First-principles data

Calculations on the hexagonal Ge6MgNi6 (10-11) surface [P6/mmm, #191] (7.6 Å film) with LDA yield a DOS near E_F (about ±0.2 eV) of 0.499 states/eV per atom.

With HSE06, we obtain for rutile-type molybdenum dioxide a DOS near E_F (about ±0.2 eV) of 0.234 states/eV per atom.

With PBEsol, we obtain for the tetragonal Ir8Rh (100) surface [I4/mmm, #139] (12.2 Å film) a DOS near E_F (about ±0.2 eV) of 1.251 states/eV per atom.

Calculations on the cubic Mo2NbV (110) surface [Fm-3m, #225] (6.6 Å film) with PBEsol yield a DOS near E_F (about ±0.2 eV) of 1.228 states/eV per atom.

With WC, we obtain for the (100) surface of Ni2AgSn [Ama2] (8.8 Å film) a DOS near E_F (about ±0.2 eV) of 0.768 states/eV per atom.

With HSE06, we obtain for the rhombohedral Mo4V (0001) surface [R-3m, #166] (13.4 Å film) a DOS near E_F (about ±0.2 eV) of 0.653 states/eV per atom.

Calculations on the tetragonal GaMgPd2Sr (100) surface [I-4m2, #119] (8.4 Å film) with HISS+SOC (remark: doubtful) yield a DOS near E_F (about ±0.2 eV) of 0.431 states/eV per atom.

With HSE06, we obtain for Ir3CuAl4 [P4/mmm] a DOS near E_F (about ±0.2 eV) of 0.169 states/eV per atom.

With MS-B86bl, we obtain for the hexagonal PtSbSr (11-20) surface [P-6m2, #187] (4.5 Å film) (remark: doubtful) a DOS near E_F (about ±0.2 eV) of 0.789 states/eV per atom.

With MS1, we obtain for the (010) surface of Fe2Co2Al7 [C2/m] (3.7 Å film) a DOS near E_F (about ±0.2 eV) of 0.537 states/eV per atom, a spin polarisation near the Fermi level of -5.69 % and a highest spin moment of any atom of 2.067 Bohr magnetons.

With HSE06, we obtain for a (101)-oriented slab of In2Pt (about 11 Å thick) (remark: doubtful) a DOS near E_F (about ±0.2 eV) of 0.368 states/eV per atom.

With HISS, we obtain for the (110) surface of Y2SiSe [I41/amd] (8.1 Å film) (remark: doubtful) a DOS near E_F (about ±0.2 eV) of 0.107 states/eV per atom.

With r2SCAN+D3(BJ)-ATM, we obtain for tetragonal Mg2PdSn2 [I41/amd, #141] a DOS near E_F (about ±0.2 eV) of 0.194 states/eV per atom.

Calculations on the rhombohedral Ag2Cu4Pt (11-20) surface [R3m, #160] (4.1 Å film) with N12 yield a DOS near E_F (about ±0.2 eV) of 0.528 states/eV per atom.

With PBEsol, we obtain for rhombohedral AgAl4Ge2Y [R-3m, #166] a DOS near E_F (about ±0.2 eV) of 0.208 states/eV per atom.

Calculations on the (110) surface of ScZrRuCo [F-43m] (4.5 Å film) with r2SCAN+rVV10 yield a DOS near E_F (about ±0.2 eV) of 0.704 states/eV per atom.

With HSE06, we obtain for the monoclinic AlCu3Pt4 (100) surface [C2/m, #12] (3.9 Å film) a DOS near E_F (about ±0.2 eV) of 0.221 states/eV per atom.

With HSE06, we obtain for the tetragonal Al2AuCaPt (100) surface [P4/nmm, #129] (8.6 Å film) (remark: doubtful) a DOS near E_F (about ±0.2 eV) of 0.468 states/eV per atom.

Calculations on tetragonal AsSn3Te2 [I4/mmm, #139] with LDA (remark: doubtful) yield a DOS near E_F (about ±0.2 eV) of 0.402 states/eV per atom.

Calculations on the orthorhombic NbPdSi (110) surface [Pnma, #62] (6.5 Å film) with HISS yield a DOS near E_F (about ±0.2 eV) of 0.465 states/eV per atom.

Calculations on a (10-11)-oriented slab of Ag3Ga3Mg (about 13 Å thick (on the ordered crystal's own axes)) with HSE06 (remark: doubtful) yield a DOS near E_F (about ±0.2 eV) of 0.225 states/eV per atom.

Calculations on the tetragonal GaLaRh (100) surface [P4/nmm, #129] (10.7 Å film) with r2SCAN+D3(BJ)+SOC yield a DOS near E_F (about ±0.2 eV) of 0.787 states/eV per atom.

With BLYP, we obtain for orthorhombic CuGe2La [Cmcm, #63] a DOS near E_F (about ±0.2 eV) of 0.298 states/eV per atom.

Calculations on the (101) surface of MoCuAl4 [P4/mmm] (16.9 Å film) with HISS yield a DOS near E_F (about ±0.2 eV) of 0.432 states/eV per atom.